Calculated properties

Compound	Space group	System	Functional	Result
MgAg7Ga2Sn2	Cmmm	119Sn Mössbauer spectrum	r2SCAN	isomer shift against CaSnO3 or SnO2 (Sn) 2.24 mm/s; quadrupole splitting (Sn) 0.31 mm/s; field gradient Vzz (Sn) -3.65 ×10²¹ V/m²; field gradient's asymmetry (Sn) 0.28
Sc7SnS5	Cmcm	119Sn Mössbauer spectrum	r2SCAN	isomer shift against CaSnO3 or SnO2 (Sn) 1.82 mm/s; quadrupole splitting (Sn) -0.59 mm/s; field gradient Vzz (Sn) 6.83 ×10²¹ V/m²; field gradient's asymmetry (Sn) 0.49
Ti6Sn2P	P-62m	119Sn nuclear gamma resonance (NGR) spectrum	r2SCAN	isomer shift against CaSnO3 or SnO2 (Sn) 1.72 mm/s; quadrupole splitting (Sn) -1.15 mm/s; field gradient Vzz (Sn) 13.9 ×10²¹ V/m²; field gradient's asymmetry (Sn) 0.00
Sc3Zn4Sn2	C2/m	119Sn Mössbauer spectrum	r2SCAN	isomer shift against CaSnO3 or SnO2 (Sn) 1.71 mm/s; quadrupole splitting (Sn) -0.35 mm/s; field gradient Vzz (Sn) 4.18 ×10²¹ V/m²; field gradient's asymmetry (Sn) 0.08
Ni2Zn3Sn2	P63/mmc	119Sn Mössbauer spectrum	r2SCAN	isomer shift against CaSnO3 or SnO2 (Sn) 1.76 mm/s; quadrupole splitting (Sn) 0.03 mm/s
Pt6InSn	P4/mmm	119Sn Mössbauer spectrum	r2SCAN	isomer shift against CaSnO3 or SnO2 (Sn) 1.45 mm/s; quadrupole splitting (Sn) 0.02 mm/s; field gradient Vzz (Sn) -0.26 ×10²¹ V/m²; field gradient's asymmetry (Sn) 0.00
Ag3Sn2Ge3P6	I-43m	119Sn nuclear gamma resonance (NGR) spectrum	r2SCAN	isomer shift against CaSnO3 or SnO2 (Sn) 2.50 mm/s; quadrupole splitting (Sn) 1.09 mm/s; field gradient Vzz (Sn) -13.2 ×10²¹ V/m²; field gradient's asymmetry (Sn) 0.00
Y5Sn2Sb2	Cmce	119Sn nuclear gamma resonance (NGR) spectrum	r2SCAN+rVV10	isomer shift against CaSnO3 or SnO2 (Sn) 1.78 mm/s; quadrupole splitting (Sn) -0.88 mm/s; field gradient Vzz (Sn) 10.6 ×10²¹ V/m²; field gradient's asymmetry (Sn) 0.14
RhZnSn4	I4/mcm	119Sn nuclear gamma resonance (NGR) spectrum	r2SCAN	isomer shift against CaSnO3 or SnO2 (Sn) 2.39 mm/s; quadrupole splitting (Sn) -0.37 mm/s; field gradient Vzz (Sn) 4.00 ×10²¹ V/m²; field gradient's asymmetry (Sn) 0.80
Rh5Zn4Sn	P4/mmm	119Sn nuclear gamma resonance (NGR) spectrum	r2SCAN	isomer shift against CaSnO3 or SnO2 (Sn) 1.16 mm/s; quadrupole splitting (Sn) 0.26 mm/s; field gradient Vzz (Sn) -3.11 ×10²¹ V/m²; field gradient's asymmetry (Sn) 0.00
Ca5Pt2Sn	I4/mcm	119Sn Mössbauer spectrum	r2SCAN	isomer shift against CaSnO3 or SnO2 (Sn) 1.92 mm/s; quadrupole splitting (Sn) -0.12 mm/s; field gradient Vzz (Sn) 1.39 ×10²¹ V/m²; field gradient's asymmetry (Sn) 0.00
AgPdSnSe4	Imma	119Sn nuclear gamma resonance (NGR) spectrum	r2SCAN	isomer shift against CaSnO3 or SnO2 (Sn) 1.61 mm/s; quadrupole splitting (Sn) 0.51 mm/s; field gradient Vzz (Sn) -6.16 ×10²¹ V/m²; field gradient's asymmetry (Sn) 0.07
Pd7InSn2	I4/mmm	119Sn nuclear gamma resonance (NGR) spectrum	r2SCAN	isomer shift against CaSnO3 or SnO2 (Sn) 1.70 mm/s; quadrupole splitting (Sn) 0.63 mm/s; field gradient Vzz (Sn) -7.58 ×10²¹ V/m²; field gradient's asymmetry (Sn) 0.00
Ga2Sn2Bi	P4/mbm	119Sn nuclear gamma resonance (NGR) spectrum	r2SCAN+rVV10	isomer shift against CaSnO3 or SnO2 (Sn) 2.55 mm/s; quadrupole splitting (Sn) -0.44 mm/s; field gradient Vzz (Sn) 5.33 ×10²¹ V/m²; field gradient's asymmetry (Sn) 0.09
BaIn2GaSn	Imm2	119Sn Mössbauer spectrum	r2SCAN	isomer shift against CaSnO3 or SnO2 (Sn) 2.00 mm/s; quadrupole splitting (Sn) -0.30 mm/s; field gradient Vzz (Sn) 3.39 ×10²¹ V/m²; field gradient's asymmetry (Sn) 0.73
YNi2Sn	Fm-3m	119Sn nuclear gamma resonance (NGR) spectrum	r2SCAN	isomer shift against CaSnO3 or SnO2 (Sn) 1.42 mm/s; quadrupole splitting (Sn) 0.00 mm/s
SrCuAuSn2	I-4m2	119Sn nuclear gamma resonance (NGR) spectrum	r2SCAN	isomer shift against CaSnO3 or SnO2 (Sn) 1.88 mm/s; quadrupole splitting (Sn) -0.74 mm/s; field gradient Vzz (Sn) 8.64 ×10²¹ V/m²; field gradient's asymmetry (Sn) 0.42
Ba3In9Sn2	Immm	119Sn nuclear gamma resonance (NGR) spectrum	r2SCAN	isomer shift against CaSnO3 or SnO2 (Sn) 2.54 mm/s; quadrupole splitting (Sn) 1.08 mm/s; field gradient Vzz (Sn) -12.8 ×10²¹ V/m²; field gradient's asymmetry (Sn) 0.32
Ra2YbSnO6	Fm-3m	119Sn nuclear gamma resonance (NGR) spectrum	r2SCAN	isomer shift against CaSnO3 or SnO2 (Sn) 0.16 mm/s; quadrupole splitting (Sn) 0.21 mm/s; field gradient Vzz (Sn) -2.57 ×10²¹ V/m²; field gradient's asymmetry (Sn) 0.09
Gd5Sn3	P63/mcm	119Sn Mössbauer spectrum	r2SCAN	isomer shift against CaSnO3 or SnO2 (Sn) 1.78 mm/s; quadrupole splitting (Sn) -0.76 mm/s; field gradient Vzz (Sn) 9.08 ×10²¹ V/m²; field gradient's asymmetry (Sn) 0.18
NiIrCuSn	F-43m	119Sn nuclear gamma resonance (NGR) spectrum	r2SCAN	isomer shift against CaSnO3 or SnO2 (Sn) 1.18 mm/s; quadrupole splitting (Sn) 0.00 mm/s
Cs2KSn2Br7	I4/mmm	119Sn nuclear gamma resonance (NGR) spectrum	r2SCAN+rVV10	isomer shift against CaSnO3 or SnO2 (Sn) 4.06 mm/s; quadrupole splitting (Sn) 0.04 mm/s; field gradient Vzz (Sn) -0.47 ×10²¹ V/m²; field gradient's asymmetry (Sn) 0.00
4H-SnS2	P63mc	119Sn Mössbauer spectrum	r2SCAN+rVV10	isomer shift against CaSnO3 or SnO2 (Sn) 1.08 mm/s; quadrupole splitting (Sn) -0.08 mm/s; field gradient Vzz (Sn) 0.99 ×10²¹ V/m²; field gradient's asymmetry (Sn) 0.00
Li4Sn3O8	R-3m	119Sn nuclear gamma resonance (NGR) spectrum	r2SCAN	isomer shift against CaSnO3 or SnO2 (Sn) 0.26 mm/s; quadrupole splitting (Sn) -0.92 mm/s; field gradient Vzz (Sn) 11.1 ×10²¹ V/m²; field gradient's asymmetry (Sn) 0.09